Task: estimate the DFT (r2SCAN) result for monoclinic V3Ni2Pd2As4 (space group Pm, #6).
Answer: resistivity–mean free path product along the worst axis 59.6 ×10⁻¹⁶ Ω m² and spin polarisation of the current -13 %

Q: What does DFT (r2SCAN) give for tetragonal Zr2TaRh (space group P4/mmm, #123)?
A: The resistivity–mean free path product along the worst axis is 20.1 ×10⁻¹⁶ Ω m².

Task: estimate the DFT (r2SCAN) result for tetragonal ScIr4B4 (space group P42/nmc, #137).
Answer: resistivity–mean free path product along the worst axis 24.5 ×10⁻¹⁶ Ω m²

Q: What does DFT (r2SCAN) give for LuCo3B2 (space group P6/mmm)?
A: The resistivity–mean free path product along the worst axis is 25.0 ×10⁻¹⁶ Ω m² and the spin polarisation of the current is 20 %.

Q: What does DFT (r2SCAN) give for tetragonal CaNiRhAs2 (space group P4/nmm, #129)?
A: The resistivity–mean free path product along the worst axis is 30.9 ×10⁻¹⁶ Ω m².

Task: estimate the DFT (r2SCAN) result for tetragonal TiPd (space group P4/mmm, #123).
Answer: resistivity–mean free path product along the worst axis 8.85 ×10⁻¹⁶ Ω m²

Task: estimate the DFT (r2SCAN) result for monoclinic Mg7Pd2Ga2 (space group C2/m, #12).
Answer: resistivity–mean free path product along the worst axis 19.1 ×10⁻¹⁶ Ω m²

Task: estimate the DFT (r2SCAN) result for tetragonal Sr2Ni4SnSb3 (space group P-4m2, #115).
Answer: resistivity–mean free path product along the worst axis 26.1 ×10⁻¹⁶ Ω m²